Simulation summary

Ti6MoFe [#139]
functional: PET-OMat-S (machine-learned potential)
shear modulus (Hill average): 36.57 GPa
Young's modulus (Hill average): 99.79 GPa
elastic constant C11: 166.4 GPa
elastic constant C12: 129.3 GPa
elastic constant C13: 84.71 GPa
elastic constant C33: 178.0 GPa

Ti4IrRh3As4 [P-43m], on the lattice of Hf4IrRh3As4
functional: PET-OMAD-S+D3(BJ) (machine-learned potential)
longitudinal speed of sound in a polycrystal: 4.988 km/s
transverse speed of sound in a polycrystal: 2.580 km/s
elastic Debye temperature: 329.5 K